RbLiTiF6 in P312 by PET-MAD-S 1.6 (machine-learned potential) -> lowest optical phonon at the zone centre (negative if imaginary) 64.73 cm⁻¹
Fe7InN2 in P4/mmm by MACE-MPA-0 (machine-learned potential) -> lowest optical phonon at the zone centre (negative if imaginary) 92.31 cm⁻¹
Fr2PdF6 in Fm-3m by PET-MAD-S 1.6 (machine-learned potential) -> lowest optical phonon at the zone centre (negative if imaginary) 60.18 cm⁻¹
ordered Mg0.5Hg0.5S0.25Se0.75 in R3m by PBEsol -> lowest optical phonon at the zone centre (negative if imaginary) 19.79 cm⁻¹
Al5Pt4Mn in P4/mmm by MACE-MPA-0 (machine-learned potential) -> lowest optical phonon at the zone centre (negative if imaginary) 38.45 cm⁻¹
B2 W0.5Mo0.5 in Pm-3m, (001) plane strained biaxially by +1% by PBEsol -> lowest optical phonon at the zone centre (negative if imaginary) 182.2 cm⁻¹
V2Rh2In in I4/mmm by MACE-MPA-0 (machine-learned potential) -> lowest optical phonon at the zone centre (negative if imaginary) 80.99 cm⁻¹
MgCo2Sn in P4/mmm by PBEsol -> lowest optical phonon at the zone centre (negative if imaginary) 138.3 cm⁻¹
Sr2SI2 in R-3m by rVV10 -> lowest optical phonon at the zone centre (negative if imaginary) 47.17 cm⁻¹
Ir3Ni3Cd2 in Pmmm by PBEsol -> lowest optical phonon at the zone centre (negative if imaginary) 52.02 cm⁻¹
Li2MgCdBi2 in P-4m2 by r²SCAN -> lowest optical phonon at the zone centre (negative if imaginary) 43.40 cm⁻¹
SrCoSb in P63/mmc by r²SCAN (remark: doubtful: the run may have ended in a false, metastable or unconverged electronic or spin state) -> lowest optical phonon at the zone centre (negative if imaginary) 61.08 cm⁻¹
Y2Mn3CrSi4 in P-4m2 by SevenNet-l3i5 (machine-learned potential) -> lowest optical phonon at the zone centre (negative if imaginary) 74.97 cm⁻¹
Fe4Pt3Pd2 in C2/m by EAM (force field) -> lowest optical phonon at the zone centre (negative if imaginary) 66.62 cm⁻¹
LiScRhSb in F-43m by BLYP -> lowest optical phonon at the zone centre (negative if imaginary) 133.9 cm⁻¹
Ag5PO4F2 in Amm2 by SevenNet-l3i5+D3(BJ) (machine-learned potential) -> lowest optical phonon at the zone centre (negative if imaginary) 26.15 cm⁻¹